With DFT (PBEsol), we obtain for rhombohedral ordered Ge0.5Sn0.5S0.5Se0.5 (space group R3m) a formation energy from the elements of -0.4 eV/atom.
With DFT (PBEsol), we obtain for orthorhombic CdGeH3F3 (space group Pmmm) a formation energy from the elements of -0.9 eV/atom.
Calculations on rhombohedral ordered Ga0.6Al0.4Sb (space group R3m) with vdW-DF2 yield a formation energy from the elements of -0.2 eV/atom.
With DFT (PBE), we obtain for β-tin nitride (remark: doubtful: it includes the strain energy of another functional's geometry) a formation energy from the elements of 0.4 eV/atom.
Calculations on Zr2SSe2Te (space group P3m1) with r²SCAN+D3(BJ) yield a formation energy from the elements of -1.4 eV/atom.
Calculations on orthorhombic barium stannate (BaSnO3) (space group Imma) (Pnma starting geometry) with SevenNet-l3i5 (machine-learned potential) yield a formation energy from the elements of -2.2 eV/atom.
Calculations on orthorhombic In3As2Sb (space group Imm2) with PET-OMat-S (machine-learned potential) yield a formation energy from the elements of -0.2 eV/atom.
With DFT (PBEsol), we obtain for B2 ScMg (starting prototype: CsCl) a formation energy from the elements of 0.0 eV/atom.
Calculations on orthorhombic NbTiSe4 (space group Cmmm) with DFT (PBEsol) yield a formation energy from the elements of -0.8 eV/atom.
Calculations on 1T-PtSe2 (space group P-3m1) with vdW-DF-cx yield a formation energy from the elements of -0.3 eV/atom.
With DFT (r2SCAN), we obtain for monoclinic divanadium hydride (V2H) (space group C2/m) (remark: doubtful: it includes the strain energy of another functional's geometry) a formation energy from the elements of -0.2 eV/atom.
With MACE-MPA-0+D3(BJ) (machine-learned potential), we obtain for cubic ordered Mg0.5Zn0.5Ga2O4 (space group F-43m) a formation energy from the elements of -2.2 eV/atom.
With DFT-LDA, we obtain for monoclinic NbTaScYO8 (space group P2) (remark: doubtful: it includes the strain energy of another functional's geometry) a formation energy from the elements of -3.5 eV/atom.
With DFT (PBEsol), we obtain for tetragonal AlRuLa2O6 (space group P4/mmm) a formation energy from the elements of -2.8 eV/atom.
Calculations on Zn6S2Se3Te (space group P3m1) with DFT (r2SCAN) yield a formation energy from the elements of -0.8 eV/atom.
With rev-vdW-DF2, we obtain for trigonal AlBNP (space group P3m1) a formation energy from the elements of -0.1 eV/atom.
Calculations on Nb2W2S5Se3 (space group P3m1) with PBE+D3(BJ) yield a formation energy from the elements of -0.9 eV/atom.
Calculations on rhombohedral Al2AsBi (space group R3m) with DFT (PBE) yield a formation energy from the elements of -0.1 eV/atom.
Calculations on cubic PbHfSr2O6 (space group Fm-3m) with DFT-LDA (remark: doubtful: it includes the strain energy of another functional's geometry) yield a formation energy from the elements of -2.9 eV/atom.
With SevenNet-l3i5 (machine-learned potential), we obtain for trigonal TiSiC2 (space group P3m1) (P3m1 configuration, 38% heteroatomic pairs) a formation energy from the elements of -0.1 eV/atom.
With PBE+U, we obtain for rhombohedral CrPd3K2O6 (space group R-3m) a formation energy from the elements of -1.5 eV/atom.
With MACE-MPA-0 (machine-learned potential), we obtain for tetragonal Pt3Co3Mn2 (space group P-4m2) a formation energy from the elements of -0.2 eV/atom.
With rSCAN, we obtain for trigonal MoSnTe4 (space group P3m1) (remark: doubtful: it includes the strain energy of another functional's geometry) a formation energy from the elements of 0.0 eV/atom.
With r²SCAN+D3(BJ), we obtain for trigonal ordered AlTe0.5Se0.25S0.25 (space group P3) (remark: doubtful: it includes the strain energy of another functional's geometry) a formation energy from the elements of -0.6 eV/atom.
With DFT (r2SCAN), we obtain for tetragonal ordered Nb0.5Ta0.5W (space group P4mm) (remark: doubtful: it includes the strain energy of another functional's geometry) a formation energy from the elements of -0.1 eV/atom.
With rev-vdW-DF2, we obtain for hexagonal VWS2Te2 (space group P-6m2) a formation energy from the elements of -0.5 eV/atom.
With SevenNet-l3i5+D3(BJ) (machine-learned potential), we obtain for MgZnO2 (space group P3m1) a formation energy from the elements of -2.1 eV/atom.
Calculations on tetragonal Cu2OSe (space group P-4m2) with MACE-MPA-0 (machine-learned potential) yield a formation energy from the elements of -0.3 eV/atom.
Calculations on SrMn2Si2 (space group P4mm) with PET-OMat-S (machine-learned potential) yield a formation energy from the elements of -0.1 eV/atom.
Calculations on cubic arsenic monoselenide (AsSe) (space group Fm-3m) with DFT (PBEsol) yield a formation energy from the elements of 0.1 eV/atom. In the lab, As4Se4 (monoclinic, P21/c) shows a formation enthalpy of -154 kJ/mol, or -0.2 eV/atom (298.15 K).
With MACE-MPA-0 (machine-learned potential), we obtain for orthorhombic Ni2Co3Ru5 (space group Cmmm) a formation energy from the elements of 0.2 eV/atom.
Calculations on cubic AuOsYLu (space group F-43m) with DFT (r2SCAN) yield a formation energy from the elements of -0.5 eV/atom.